First-principles data

tetragonal TiAl3 in I4/mmm, free-standing (112) slab, 0.69 nm thick,, D022 structure, 3 atomic layers, 300 K, current along [11-1], by projection on atomic spheres by r2SCAN meta-GGA (remark: magnetic here, unlike the bulk, perhaps spuriously; functionals differ widely on its moments) -> ballistic conductance projected onto layer 1 from the top (Al + Ti), normalized to the total 36.2 %, ballistic conductance projected onto layer 2 from the top (Al + Ti), normalized to the total 27.6 %
cubic ScAl3 in Pm-3m, free-standing (111) slab, 1.18 nm thick,, 5 atomic layers, with 3.5 H atoms/nm² adsorbed in an ordered layer on the top face, 300 K, current along [10-1], by projection on atomic spheres by r2SCAN meta-GGA -> fraction of the ballistic conductance carried by the adsorbed H atoms 0.5 %, ballistic conductance projected onto layer 1 from the top (Al + Sc), normalized to the total 21.0 %, ballistic conductance projected onto layer 2 from the top (Al + Sc), normalized to the total 20.9 %, ballistic conductance projected onto layer 3 from the top (Al + Sc), normalized to the total 16.6 %, ballistic conductance projected onto layer 4 from the top (Al + Sc), normalized to the total 19.0 %, ballistic conductance projected onto layer 5 from the top (Al + Sc), normalized to the total 22.0 %
hexagonal WC in P-6m2, free-standing (10-10) slab, 1.77 nm thick,, 14 atomic layers, unlike faces with the top one C-terminated, 300 K, current along [0001], by projection on atomic spheres by r2SCAN meta-GGA (remark: magnetic here, unlike the bulk, perhaps spuriously; functionals differ widely on its moments; another spin state competes) -> fraction of the ballistic conductance carried by layer 1 from the top (C) 6.9 %, fraction of the ballistic conductance carried by layer 2 from the top (W) 9.8 %, fraction of the ballistic conductance carried by layer 3 from the top (C) 1.8 %, fraction of the ballistic conductance carried by layer 4 from the top (W) 6.5 %, fraction of the ballistic conductance carried by layer 5 from the top (C) 1.1 %, fraction of the ballistic conductance carried by layer 6 from the top (W) 5.4 %
cubic AlNi in Pm-3m, free-standing (100) slab, 1.86 nm thick,, 13 atomic layers, both faces Al-terminated, 300 K, current along [010], by projection on atomic spheres by r2SCAN meta-GGA -> fraction of the ballistic conductance carried by layer 7 from the top (Al) 1.5 %